Simulation summary

Calculations on W68Zr32 glass with DFT (r2SCAN) (remark: a learned potential made the glass; this method failed its lab check) yield a total thermal conductivity (T = 600 K) of 10.6 W m-1 K-1.
Calculations on Mo0.8Si0.2 glass with DFT (r2SCAN) (remark: a learned potential made the glass; this method failed its lab check) yield a total thermal conductivity (T = 600 K) of 11.6 W m-1 K-1.